Crystal	System	Method	Remark	Minimum E_form over sites (q = -1, hydroxyl next to 2 trapped electrons) [eV]
H interstitial in amorphous In-W-O (In:W = 5:1)	structure 4, 165 atoms per cell, EF = EC, μ = ½E(H₂)	HSE06	a learned potential made the glass; not checked against measurements; includes a lasting rearrangement of the glass	-0.62
hydrogen interstitial (H_i) in a-In-Hf-Zn-O with In:Hf:Zn = 3:1:2	structure 2, 145 atoms per cell, EF = EC, μ = ½E(H₂)	r2SCAN	a learned potential made the glass; not checked against measurements; the trap may ionise in a larger cell	0.76